transition-state theory on rev-vdW-DF2//r2SCAN+rVV10 predicts that the reaction PCl3 → PCl2* + Cl* on Ge(100)-(2×1), with one H on each dimer atom (1.28 nm² cell, gas at 10 Pa) (remark: this method missed its lab check on sticking probabilities; a structure isn't fully relaxed; an approximate top, which may be no true saddle; other bonds change too; the saddle may be that of another motion) has a log10 of the rate constant of the reaction from the adsorbed state in s⁻¹ (250 °C) of 0.3. optB88-vdW//r2SCAN+rVV10 gives the reaction NiCp2 → Ni(C5H5)* + C5H5* (NiCp2 = bis(cyclopentadienyl)nickel) at a full inhibitor layer of aniline (bound by aniline → C6H6N* + ½ H2; 1.9 per nm²), less one molecule per cell, on bare Ru(0001) (1.57 nm² cell) (remark: not checked against measurements; a higher saddle may lie on the way; from a constrained structure, not a true saddle) a transition-state energy (relative to the separated reactants) of -2.85 eV, an activation barrier (from the adsorbed state) of 0.11 eV and a shift of the transition-state energy by the inhibitor (inhibited less uninhibited surface, each at its best site) of 0.44 eV. transition-state theory on rev-vdW-DF2//r2SCAN+rVV10 gives the reaction [C6H5N]H* + ZrCp(NMe2)3 → [C6H5N]Zr(C5H5)(NMe2)2* + HNMe2 (ZrCp(NMe2)3 = (cyclopentadienyl)tris(dimethylamido)zirconium) at a full inhibitor layer of aniline (bound by aniline + OH* → C6H6N* + H2O; 4.2 per nm²) on amorphous HfO<sub>2</sub> surface bearing 6.7 OH groups per nm² (surface cell area 1.19 nm², p = 10 Pa) (remark: not checked against measurements; from a constrained structure, not a true saddle; one patch of a glass that a learned potential made; the final products' energy is unknown; with estimated vibrations) a log10 of the net rate per site in s⁻¹, ignoring competing reactions (150 °C) of -41.9, a log10 of the net rate per site in s⁻¹, ignoring competing reactions (250 °C) of -35.0 and a log10 of the net rate per site in s⁻¹, ignoring competing reactions (350 °C) of -30.2. rev-vdW-DF2//r2SCAN+rVV10 gives tricarbonyl(trimethylenemethane)ruthenium adsorbed on a full inhibitor layer of 1,3-diisopropylimidazol-2-ylidene (bound by IiPr → C9H15N2* + ½ H2; 1.7 per nm²) on clean TiN(100) (1.78 nm² surface unit cell) (remark: not checked against measurements; its electronic state is in doubt) a molecular adsorption energy (negative if bound) of -0.67 eV. rev-vdW-DF2//r2SCAN+rVV10 predicts that the reaction MoO2Cl2 → MoOCl2* + O* at a full inhibitor layer of pinacolborane (bound by HBpin → BC6H12O2* + ½ H2; 2.6 per nm²) on bare Mo(110) surface (1.54 nm² surface unit cell) (remark: not checked against measurements; from a constrained structure, not a true saddle; the top may be a constrained point on the way into the layer) has a transition-state energy (relative to the separated reactants) of 0.86 eV and a shift of the transition-state energy by the inhibitor (inhibited less uninhibited surface, each at its best site) of 5.51 eV. transition-state theory on rev-vdW-DF2//r2SCAN+rVV10 gives the reaction O-H* + MoCl5 → O-MoCl4* + HCl at a full inhibitor layer of phenylphosphonic acid (bound by PhPO3H2 + OH* → PC6H6O3* + H2O; 3.6 per nm²) on amorphous Al<sub>2</sub>O<sub>3</sub> surface bearing 7.2 OH groups per nm² (surface cell area 1.11 nm², p = 10 Pa) (remark: not checked against measurements; a higher saddle may lie on the way; one patch of a glass that a learned potential made; other bonds change too; the slab has a lower form; with estimated vibrations) a log10 of the net rate per site in s⁻¹, ignoring competing reactions (250 °C) of -32.1, a log10 of the net rate per site in s⁻¹, ignoring competing reactions (400 °C) of -25.5 and a log10 of the net rate per site in s⁻¹, ignoring competing reactions (550 °C) of -21.2. r2SCAN+rVV10 predicts that the reaction [C7H8N]* + HfCl4 → Cl* + [C7H8N]HfCl3 at a full inhibitor layer of p-toluidine (bound by toluidine → C7H8N* + ½ H2; 4.0 per nm²) on bare Cu(111) surface (1.48 nm² surface unit cell) (remark: not checked against measurements; the top may be a constrained point on the way into the layer) has a transition-state energy (relative to the separated reactants) of 0.39 eV. ωB97M-V//r2SCAN+rVV10 predicts that the reaction [C8H18O3P]* + Mo(CO)6 → [C8H18O3P]Mo(CO)5* + CO at a full inhibitor layer of octylphosphonic acid (bound by OctPO3H2 + OH* → PC8H18O3* + H2O; 4.1 per nm²), less one molecule per cell, on amorphous SiO<sub>2</sub> surface bearing 4.1 OH groups per nm² (1.45 nm² surface unit cell) (remark: not checked against measurements; an unconfirmed saddle; one patch of a glass that a learned potential made; the reference layer relaxed to a lower form; the slab has a lower form) has a transition-state energy (relative to the separated reactants) of 1.43 eV and an activation barrier (from the adsorbed state) of 1.97 eV. transition-state theory on optB88-vdW//r2SCAN+rVV10 gives the reaction C4H10O3P* + H2O → BuPO3H2 + OH* at a full inhibitor layer of butylphosphonic acid (bound by BuPO3H2 + H* → PC4H10O3* + H2; 5.1 per nm²) on Si(100)-(2×1), with one H on each dimer atom (1.18 nm² cell, gas at 10 Pa) (remark: r2SCAN+rVV10 missed its lab check on layers' densities and losses) a log10 of the net rate per site in s⁻¹, ignoring competing reactions (150 °C) of -6.5, a log10 of the net rate per site in s⁻¹, ignoring competing reactions (250 °C) of -5.2, a log10 of the net rate per site in s⁻¹, ignoring competing reactions (350 °C) of -4.3 and a log10 of the net rate per site in s⁻¹, ignoring competing reactions (450 °C) of -3.7. optB88-vdW//r2SCAN+rVV10 gives the reaction [C6H5N]H* + MoO2(acac)2 → [C6H5N]MoO2(acac)* + Hacac (MoO2(acac)2 = bis(acetylacetonato)dioxomolybdenum) at a full inhibitor layer of aniline (bound by aniline → C6H6N* + ½ H2; 2.7 per nm²) on bare W(110) (1.48 nm² cell) (remark: not checked against measurements) a reaction energy (from the separated reactants to the adsorbed products) of -1.87 eV and a reaction energy (from the separated reactants to the separated products) of -1.33 eV. transition-state theory on rev-vdW-DF2//r2SCAN+rVV10 predicts that the reaction [C6H5O]* + MoCl5 → Cl* + [C6H5O]MoCl4 at a full inhibitor layer of phenol (bound by phenol → C6H5O* + H*; 1.7 per nm²), less one molecule per cell, on non-crystalline Si<sub>3</sub>N<sub>4</sub> with 4.3 surface NH<sub>2</sub> and 4.3 surface NH per square nanometer (surface cell area 1.16 nm², p = 10 Pa) (remark: not checked against measurements; from a constrained structure, not a true saddle; its edge-sharing tetrahedra may be unusually reactive; its electronic state is in doubt; one patch of a glass that a learned potential made; the slab has a lower form; with estimated vibrations) has a log10 of the net rate per site in s⁻¹, ignoring competing reactions (250 °C) of -10.8, a log10 of the net rate per site in s⁻¹, ignoring competing reactions (400 °C) of -8.9 and a log10 of the net rate per site in s⁻¹, ignoring competing reactions (550 °C) of -7.7. transition-state theory on rev-vdW-DF2//r2SCAN+rVV10 predicts that the reaction MoO2Cl2 → MoO2Cl* + Cl* at a full inhibitor layer of aniline (bound by aniline → aniline*; 1.3 per nm²) on bare Ir(111) surface (surface cell area 1.59 nm², p = 10 Pa) (remark: not checked against measurements; with estimated vibrations) has a log10 of the rate constant of the reaction from the adsorbed state in s⁻¹ (400 °C) of 12.8.